Formula & Symmetry & Case & Method & Remark & c-axis resistivity–mean free path product [10⁻¹⁶ Ω m²] \\
\hline
AgBa2 & I4/mcm, #140 & constrained to the Ca2Ag lattice & DFT-PBEsol & - & 17.11 \\
GaSrN & P4/nmm, #129 & - & DFT-PBEsol & - & 51.96 \\
Co3ScB2 & P6/mmm, #191 & - & DFT-r2SCAN & - & 4.633 \\
Zn2Sb & P63/mmc, #194 & - & DFT-r2SCAN & - & 6.939 \\
Ag3NbMg2 & P4/mmm, #123 & - & DFT-PBEsol & - & 18.20 \\
HfY2C3 & I4/mmm, #139 & - & DFT-r2SCAN & - & 9.476 \\
V2TaC2 & R-3m, #166 & - & DFT-r2SCAN & - & 9.867 \\
CuNiSr2As2 & P-6m2, #187 & - & DFT-PBEsol & doubtful: two programs disagree under PBEsol & 192.0 \\
LuAu2AgGa2 & P-3m1 & - & DFT-r2SCAN & - & 10.49 \\
La3Zn2Si & P4/mmm & - & DFT-PBEsol & - & 20.63 \\
ZnAgBaAs2 & I-4m2, #119 & constrained to the BaCuZnAs2 lattice & DFT-r2SCAN & - & 19.94 \\
PtRh2Ir & I-4m2, #119 & - & DFT-r2SCAN & doubtful & 4.845 \\
LaScS2 & R3m & - & DFT-r2SCAN & - & 56.88 \\
MoV2C2 & R-3m & on the lattice of TiV2C2 & DFT-r2SCAN & - & 6.089 \\
Al3Ir2Rh & P4/mmm, #123 & - & DFT-r2SCAN & - & 25.95 \\
Ga2Au2ScY & P-3m1, #164 & - & DFT-r2SCAN & - & 16.87 \\
Zr2WC2 & R3m & on the lattice of Ti2WC2 & DFT-r2SCAN & - & 21.88 \\
PtLaP & I41md, #109 & - & DFT-PBEsol & doubtful: two programs disagree under PBEsol & 59.26 \\
Nb2Si & P63/mmc, #194 & constrained to the Hf2Si lattice & DFT-PBEsol & - & 13.10 \\
Zr2TiGa & P4/mmm & on the lattice of Zr2TiSn & DFT-r2SCAN & - & 13.98 \\
Sc2TiZnN & P4/mmm & - & DFT-r2SCAN & - & 14.32 \\
Al3Ni2Ti & P4/mmm, #123 & - & DFT-r2SCAN & - & 16.43 \\
Ag2In & R3m & - & BEEF-vdW & - & 10.34 \\
SnAlSc & I4/mmm, #139 & - & DFT-r2SCAN & - & 17.09 \\